DFT results

With DFT (r2SCAN), we obtain for the hcp Ru(0001) / C40 VSi2(0001) junction (bottom → top, 3:1 surface cells, ε_max = 1.7%, close-packed rows ∥) (remark: an idealized interface) a net Bader charge of the lower Ru normalized to interface area of -4.9 e/nm² and an areal net Bader charge of the upper VSi₂ of 4.9 e/nm².

Calculations on the Ru(0001)/IrAl(110) junction between hcp Ru and CsCl-type IrAl (bottom → top, 10:5 surface cells, ε_max = 2.4%, close-packed rows ∥) with DFT (r2SCAN) (remark: an idealized interface) yield a net Bader charge of the lower Ru normalized to interface area of -2.5 e/nm² and an areal net Bader charge of the upper IrAl of 2.5 e/nm².

With DFT (r2SCAN), we obtain for the hcp Ru(0001) / fcc Al(111) junction (listed from the bottom up, strained by up to 2.2%, close-packed rows parallel) (remark: an idealized interface) a net Bader charge of the lower Ru normalized to interface area of -16.7 e/nm² and a Bader charge transfer per unit area, top Al (positive when this Al donates electrons) of 16.7 e/nm².

Calculations on the hcp Ru(0001) / about 7 Å of melt-quenched RuO₂ / hcp Ru(0001) junction (ground state among 3 small samples only, first-named layer at the bottom, close-packed rows parallel across the stack) with DFT (r2SCAN) (remark: a learned potential made the glass; the film has reacted with the leads) yield a net Bader charge of the lower Ru normalized to interface area of 6.3 e/nm², a Q_Bader/A of the RuO₂ of -12.0 e/nm² and a Bader charge transfer per unit area, top Ru (positive when this Ru donates electrons) of 5.7 e/nm².

With DFT (r2SCAN), we obtain for the hcp Ru(0001) / Ca-terminated CrB-type CaSi(010) junction (bottom → top, 6:2 surface cells, ε_max = 2%, close-packed rows ∥) (remark: an idealized interface; a lower structure may exist) a net Bader charge of the lower Ru normalized to interface area of -6.1 e/nm² and an areal net Bader charge of the upper CaSi of 6.1 e/nm².

With DFT (r2SCAN), we obtain for the hcp Ru(0001) / fcc Rh(111) junction (listed from the bottom up, strained by up to 0.3%, close-packed rows parallel) (remark: an idealized interface) a net Bader charge of the lower Ru normalized to interface area of 1.3 e/nm² and a Bader charge transfer per unit area, top Rh (positive when this Rh donates electrons) of -1.3 e/nm².

Calculations on the hcp Ru(0001) / B32 LiAl(110) junction (listed from the bottom up, matched at 14:3 surface cells, strained by up to 2.2%, each crystal's close-packed rows turned from the last one's by 4°) with DFT (r2SCAN) (remark: an idealized interface; a lower structure may exist) yield a net Bader charge of the lower Ru normalized to interface area of -10.7 e/nm² and an areal net Bader charge of the upper LiAl of 10.7 e/nm².

Calculations on the Ru(0001)/RuAl(110) junction between hcp Ru and CsCl-type RuAl (bottom → top, 10:5 surface cells, ε_max = 2.5%, close-packed rows ∥) with DFT (r2SCAN) (remark: an idealized interface) yield a net Bader charge of the lower Ru normalized to interface area of -3.1 e/nm² and an areal net Bader charge of the upper RuAl of 3.1 e/nm².

Calculations on the hcp Ru(0001) / D022 Al3Nb(112) junction (stacking from bottom to top, 13:3 coincidence cell, strain ≤ 2%, close-packed rows rotated by 21° from one crystal to the next) with DFT (r2SCAN) (remark: an idealized interface) yield a net Bader charge of the lower Ru normalized to interface area of -8.2 e/nm² and an areal net Bader charge of the upper Al₃Nb of 8.2 e/nm².

Calculations on the hcp Ru(0001) / N-terminated NaCl-structure TaN(111) / hcp Ru(0001) heterostructure, the TaN being 7 atomic planes thick (layers given from bottom to top, coincidence supercell of 4:3:4 surface cells, strain ≤ 0.3%, close-packed directions rotated by 30° then 30° from one crystal to the next) with DFT (r2SCAN) (remark: an idealized interface) yield a net Bader charge of the lower Ru normalized to interface area of 2.9 e/nm², a Q_Bader/A of the TaN of -5.9 e/nm² and a Bader charge transfer per unit area, top Ru (positive when this Ru donates electrons) of 2.9 e/nm².

Calculations on the hcp Ru(0001) / 4 atomic planes of bcc Mo(110) / hcp Ru(0001) junction (layers given from bottom to top, coincidence supercell of 15:14:15 surface cells, strain ≤ 1.8%, close-packed directions rotated by 11° then 11° from one crystal to the next) with DFT (r2SCAN) (remark: an idealized interface) yield a net Bader charge of the lower Ru normalized to interface area of -3.1 e/nm², a Bader charge per area on the Mo (positive = electron loss) of 6.2 e/nm² and a Bader charge transfer per unit area, top Ru (positive when this Ru donates electrons) of -3.1 e/nm².